MGGAC run on LuInW2O8 (P-3m1, No. 164) (remark: doubtful) finished: effective mass of electrons = 1.29 m_e
HSE06 run on Mg2HfTiN4 (P2/m), +0.5% uniaxial strain along [001] finished: longest Mg bond length in the first coordination shell = 2.273 Å, mean transverse normal strain = -0.086 %
HSE06+D3 run on Bi4As2Se3 (P-3m1), -3% uniaxial strain along [1-100], other dimensions held finished: calculated lowest direct band-gap energy E_dir = 0.701 eV, energy difference ΔE with respect to the unstrained lattice = 8.587 meV atom⁻¹, uniaxial normal stress (compression negative) = -3.291 GPa
PBEsol run on Nb6VAl (Cmmm) finished: room-temperature resistivity = 63.2 micro-ohm cm
SevenNet-0 (machine-learned potential) run on NiCu3Al2 (Cmmm) finished: formation energy from the elements = -0.30 eV per atom
PBEsol run on BaCa4Mg (P4/mmm, No. 123) finished: cell volume per atom = 40.1 Å3/atom
r2SCAN run on GePb2Te3 (P-3m1), at 4 GPa finished: frequency of the lowest Γ-point optical mode (negative values denote imaginary frequencies) = 27.85 cm⁻¹
rSCAN run on K2HfH6 (P-62m) finished: effective mass of electrons = 1.46 m_e
r2SCAN run on perovskite KTO, sheared by +5.4% between the [001] and [110] axes finished: energy difference ΔE with respect to the unstrained lattice = 12.47 meV atom⁻¹, stress in shear = 5.830 GPa
LDA run on half-Heusler TiRhBi (remark: without LO-TO splitting) finished: highest phonon wavenumber at q = 0 (without LO–TO splitting) = 216 cm⁻¹
HSE06 run on V4WOs (Cmmm, No. 65) finished: cell volume per atom = 13.5 Å3/atom
TM run on Re3Si (Pm-3n, No. 223) finished: formation energy from the elements = 0.16 eV per atom [experiment: Re3Si (phase not stated): formation enthalpy -12.6 kcal/mol, or -0.137 eV/atom (298 K)]
PBEsol run on Sr2Mn2OTe2F2 (I4/mmm) (remark: without LO-TO splitting) finished: highest phonon wavenumber at q = 0 (without LO–TO splitting) = 328 cm⁻¹
HSE06 run on Al3BAs3Sb (P3m1) finished: elastic modulus C44 = 36.50 GPa, Poisson's ratio (Voigt–Reuss–Hill average) = 0.268, calculated Vickers hardness (empirical relation) = 6.183 GPa, polycrystalline longitudinal sound velocity = 5.598 km s⁻¹, transverse sound velocity vt of the polycrystalline aggregate = 3.152 km s⁻¹, Debye temperature derived from elastic moduli = 372.2 K
LDA run on FeMn4 (I4/m, No. 87), under 12 GPa finished: near-Fermi-level density of states (DOS, window half-width ≈ 0.4 eV) = 1.196 states/eV per atom, highest spin magnetic moment among all atomic sites = 1.346 μB
PBEsol run on MgRuIrGe (F-43m, No. 216) finished: near-Fermi-level density of states (DOS, window half-width ≈ 0.2 eV) = 0.406 states/eV per atom, average vF = 6.399 10⁵ m/s, isotropic shear modulus μ (Hill approximation) = 96.23 GPa, polycrystalline Young's modulus (Hill) = 250.2 GPa, elastic modulus C11 = 345.0 GPa, elastic modulus C12 = 140.3 GPa
SOGGA run on SnGe4 (Imma, No. 74) (remark: doubtful: it includes the strain energy of another functional's geometry) finished: formation energy from the elements = 0.04 eV per atom
SevenNet-0 (machine-learned potential) run on Na4PdPtSe4 (Cm, No. 8) finished: isotropic shear modulus μ (Hill approximation) = 10.57 GPa, polycrystalline Young's modulus (Hill) = 28.39 GPa, largest normal-mode wavenumber at the simulation cell's Brillouin-zone center = 199.0 cm⁻¹, Poisson's ratio (Voigt–Reuss–Hill average) = 0.343, polycrystalline longitudinal sound velocity = 2.957 km s⁻¹, transverse sound velocity vt of the polycrystalline aggregate = 1.446 km s⁻¹
r2SCAN run on BeCd2O3 (Imm2, No. 44), biaxially strained by -1.6% in the (001) plane finished: frequency of the lowest Γ-point optical mode (negative values denote imaginary frequencies) = 59.66 cm⁻¹
r2SCAN run on CuAu-I ordered InGaAs2 (P-4m2), +3% uniaxial strain along [001], other dimensions held finished: energy difference ΔE with respect to the unstrained lattice = 6.875 meV atom⁻¹, uniaxial normal stress (compression negative) = 2.879 GPa
vdW-DF-cx run on Al4N3P (P-43m, No. 215), biaxially strained by +2.25% in the (001) plane finished: calculated bandgap energy = 0.00 eV
r2SCAN run on PdNiGe2Si2 (R-3m) finished: mass per unit volume = 6.481 g cm⁻³, average nearest-neighbour interatomic distance = 2.442 Å, a = 4.049 Å, cell length c = 19.85 Å, average of the 8 shortest interatomic distances from the Pd site = 2.514 Å
SCAN+rVV10 run on SrAu2P (I-4m2, No. 119) finished: near-Fermi-level density of states (DOS, window half-width ≈ 0.2 eV) = 0.450 states/eV per atom, average vF = 4.165 10⁵ m/s
HISS run on GaAlBiSb (Cc, No. 9) finished: calculated bandgap energy = 0.91 eV